Calculated properties

According to DFT-PBEsol, orthorhombic In2Au4BiSb (Amm2) has a DOS within ~0.4 eV of EF of 0.379 states/eV per atom. According to rev-vdW-DF2, tetragonal Hf3Ru2Ga (P4/mmm) has a DOS within ~0.4 eV of EF of 0.625 states/eV per atom.